First-principles data

We ran r2SCAN on fcc Ca (Fm-3m) (+1.5% shear strain between [001] and [110]) and found that its electronic mean free path at room temperature is 24.64 nm.
When rhombohedral aluminum carbide (8 GPa) is calculated with LDA, the calculated direct band gap is 2.083 eV.
We ran LDA on cubic gallium phosphide (lattice parameters set to AlP values) and found that its electron effective mass m* is 0.31 mₑ. Measurements on unstrained GaP (F-43m) find an electron mass of 0.35 m_e (298 K).
When NaLi2Bi (Fm-3m) is calculated with LDA, the atomic volume is 19.7 Å³/atom.
When zinc silicon nitride (No. 156) ((0001) biaxial strain, ε = +2%) is calculated with HSE06@PBE, the calculated energy band gap is 2.05 eV.
We ran MACE-MPA-0 (machine-learned potential) on tantalum nitride (No. 194) and found that its total energy with respect to the WC structure type is 95.70 meV/atom.
We ran PBEsol on bct Sn (I4/mmm) and found that its frequency of the highest optical mode at Γ in the computed cell is 109.5 cm⁻¹.
When LaGeSi (P63/mmc) is calculated with PET-OMAD-S (machine-learned potential), the Hill-averaged shear modulus GH is 30.26 GPa, the VRH Young's modulus is 79.74 GPa, the C11 is 105.8 GPa, the C12 is 72.06 GPa, the C13 is 46.44 GPa and the C33 is 115.9 GPa.